| formula | case | functional | remark | distance from He to the nearest host atom [Å] | coordination number of He |
|---|---|---|---|---|---|
| an extra He atom in amorphous W2N | mean over cells, at the most stable site | r2SCAN | a learned potential made the glass | 2.17 | 10.7 |